Computed values

Q: What does DFT-r2SCAN give for hexagonal NaReN2 in P-6m2, no. 187?
A: The volume is 10.5 Å³ per atom.

Task: estimate the DFT-r2SCAN result for hexagonal GdNiP in P6_3/mmc, no. 194.
Answer: volume 17.2 Å³ per atom